Simulation summary

($\bar{1}$11)-oriented monoclinic ZrO$_{2}$ after surface hydroxylation (4.5 × 10¹⁴ OH/cm² in bridging sites), surface Zr atom (bonded to 6 O, and to N of the adsorbate; 1.2 Å below the adsorbate-free surface's top heavy atom) beside the adsorbed product of the step O-Zr(C5H5)(NMe2)2* + O3 → O-Zr(C5H5)(NMe2)(NMeCH2-OOOH)* (earlier: ZrCp(NMe2)3 binds at O-H and loses NMe2 as HNMe2), at a coverage of 0.75/nm² / r²SCAN ΔSCF on r²SCAN+rVV10 geometries (remark: its lab check passed, but had no case like this; the product may have lower forms; less sure for a transition metal in a compound) / Zr 3d5/2 relative binding energy (substrate line set to zero): 0.19 eV / initial-state contribution to the substrate-referenced zirconium 3d5/2 binding-energy shift: 0.24 eV / final-state component of the Zr 3d5/2 CLS (referenced to the substrate line): -0.05 eV